Calculations on BGaP₂ [P-3m1] with r2SCAN+rVV10 yield an average DOS within approximately ±0.2 eV of the Fermi level of 0.283 states/eV per atom.
Calculations on Si4C3 [R-3m] with PBEsol yield an average DOS within approximately ±0.2 eV of the Fermi level of 0.207 states/eV per atom.
Calculations on Nb (niobium) (biaxially strained by +1% in the (001) plane) with WC yield an average DOS within approximately ±0.2 eV of the Fermi level of 1.505 states/eV per atom and a ⟨vF⟩ of 5.611 10⁵ m/s.
Calculations on ZrV3N4 [Cmmm] with revPBE (remark: not the ground state; doubtful) yield an average DOS within approximately ±0.2 eV of the Fermi level of 0.688 states/eV per atom, a spin polarization around the Fermi energy of 36.54 % and a largest local spin magnetic moment μ_spin of 1.074 μ_B.
Calculations on Co₈FeNi [P3m1] with PBEsol yield an average DOS within approximately ±0.2 eV of the Fermi level of 0.952 states/eV per atom, a spin polarization around the Fermi energy of -53.53 % and a largest local spin magnetic moment μ_spin of 2.187 μ_B.
With LDA, we obtain for CGeSiSn [Cm] (biaxially strained by -1.5% in the (001) plane) an average DOS within approximately ±0.2 eV of the Fermi level of 0.050 states/eV per atom, an E_strain of 4.852 meV per atom and an average of the two in-plane principal stresses (tension taken as positive) of -2.946 GPa.
Calculations on a sheet of MoTe₄Ti with rev-vdW-DF2 yield an average DOS within approximately ±0.2 eV of the Fermi level of 0.797 states/eV per atom.
With PBEsol, we obtain for TiNbO4 [Cmmm] an average DOS within approximately ±0.2 eV of the Fermi level of 0.595 states/eV per atom.
Calculations on rock-salt LaTe [Fm-3m] with PBEsol yield an average DOS within approximately ±0.2 eV of the Fermi level of 0.651 states/eV per atom, a ⟨vF⟩ of 6.884 10⁵ m/s, a ħω_p (directional average) of 5.154 eV and an orientationally averaged ρλ figure of merit of 13.61 10⁻¹⁶ Ω m².
Calculations on AsGePd [F-43m] with LDA yield an average DOS within approximately ±0.2 eV of the Fermi level of 0.533 states/eV per atom and a ⟨vF⟩ of 7.278 10⁵ m/s.
With PBE, we obtain for C₅HfTa₂V₂ [Immm] (biaxially strained by -1.6% in the (010) plane) (remark: doubtful: the k-mesh, or the interpolation on it, may be too coarse) an average DOS within approximately ±0.2 eV of the Fermi level of 0.373 states/eV per atom.
With PBEsol, we obtain for BiO₃Ti [Pm-3m] an average DOS within approximately ±0.2 eV of the Fermi level of 0.478 states/eV per atom, a G_VRH of 47.06 GPa, a Hill-averaged Young's modulus of 130.6 GPa, a second-order elastic constant C11 of 308.2 GPa, a second-order elastic constant C12 of 136.7 GPa and a second-order elastic constant C44 of 30.75 GPa.
Calculations on TiNb4Ru5 [P4/mmm] (+3.6% shear strain between [001] and [100]) with r2SCAN yield an average DOS within approximately ±0.2 eV of the Fermi level of 0.940 states/eV per atom, an E_strain of 3.537 meV per atom and a shearing stress (τ) of 2.119 GPa.
With r2SCAN, we obtain for CaLaTa2O6 [Fm-3m] an average DOS within approximately ±0.2 eV of the Fermi level of 0.331 states/eV per atom.
Calculations on LuH₂ (lutetium dihydride) [Fm-3m] (at the lattice parameters of LaH₂) with rev-vdW-DF2 yield an average DOS within approximately ±0.2 eV of the Fermi level of 0.261 states/eV per atom, a ⟨vF⟩ of 6.005 10⁵ m/s, a G_VRH of 24.09 GPa, a Hill-averaged Young's modulus of 46.72 GPa, a second-order elastic constant C11 of 52.20 GPa and a second-order elastic constant C12 of -4.06 GPa.
Calculations on VTaO4 [Cmmm] with AM05 yield an average DOS within approximately ±0.2 eV of the Fermi level of 0.580 states/eV per atom, a spin polarization around the Fermi energy of 89.37 % and a largest local spin magnetic moment μ_spin of 1.540 μ_B.